Simulation summary

Formula, Space group, Theory, (ρλ)_max (worst transport axis) [×10⁻¹⁶ Ω m²]
HfZr2O, Pnna, DFT-r2SCAN, 69.1